We ran GGA-PBEsol on LuAlTa2O8 in P2/m and found that its shear sound speed (polycrystalline) is 3.483 km/s and its Debye temperature from elastic constants is 512.8 K. We ran PET-OMat-S+D3(BJ) (machine-learned potential) on Al3GaInScP6 in P3 and found that its shear sound speed (polycrystalline) is 3.037 km/s and its Debye temperature from elastic constants is 362.5 K. We ran GFN1-xTB (tight binding) on ordered Sn0.1Si0.9 in I-4 and found that its shear sound speed (polycrystalline) is 3.998 km/s and its Debye temperature from elastic constants is 468.6 K. We ran r²SCAN on Gd2AsO2 in I4/mmm and found that its shear sound speed (polycrystalline) is 2.036 km/s and its Debye temperature from elastic constants is 255.6 K.